Simulation summary

* LiHg$_{2}$TlS$_{4}$ (No. 121): r²SCAN electron band mass 0.13 m0
* ordered ZnSiP$_{1.5}$Sb$_{0.5}$ (No. 5), at the lattice parameters of Zn$_{2}$Si$_{2}$P$_{3}$As: r²SCAN+D3(BJ)+SOC electron band mass 0.31 m0
* C$_{3}$H$_{9}$ClSn (No. 11): rVV10 electron band mass 0.59 m0
* Mg$_{4}$Zn$_{3}$O$_{7}$ (No. 166), -1% (0001) biaxial strain: GGA-PBEsol electron band mass 0.32 m0
* Rb$_{2}$TiWN$_{4}$ (No. 82): r²SCAN+SOC electron band mass 0.58 m0
* ordered Mg$_{0.5}$Zn$_{0.375}$Cd$_{0.125}$Se (No. 5): r²SCAN electron band mass 0.18 m0
* Bi$_{2}$STe$_{2}$ (No. 10): rev-vdW-DF2 electron band mass 0.18 m0
* Nb2Re2S7Te (Pm), +1.5% uniaxial strain along [010]: r²SCAN+D3(BJ) electron band mass 2.52 m0
* CaBeP2Te3Se3 (P1): rev-vdW-DF2 electron band mass 0.63 m0
* ordered Ba$_{1.5}$Sr$_{0.5}$PbO$_{4}$ (No. 38), at the lattice parameters of Ba$_{3}$SrSn$_{2}$O$_{8}$: GGA-PBEsol electron band mass 0.41 m0
* Na$_{2}$SnSeTe (No. 11): GGA-PBEsol electron band mass 0.28 m0
* GaAl4As2Sb3 (I-4m2), -1.5% biaxial strain in the (001) plane: r²SCAN+D4 electron band mass 0.20 m0
* LiGaCl3Br (P1): PBEsol+D3(BJ) electron band mass 0.65 m0
* fcc argon (No. 225): MS1 electron band mass 0.58 m0; vs observed: electron mass 0.45 m_e (solid, from Wannier series of methyl iodide impurity, impurity absorption spectra)
* SrTa$_{2}$O$_{6}$ (strontium metatantalate) (No. 162), +2.4% equibiaxial strain in (10-10), other strain components zero: r²SCAN (remark: doubtful) electron band mass 2.75 m0
* Sr$_{4}$PSbICl (No. 1): SG4 electron band mass 0.52 m0